Computed values

1. Ba<sub>2</sub>In<sub>6</sub>Sn in #164: r²SCAN volume 30.3 Å³ per atom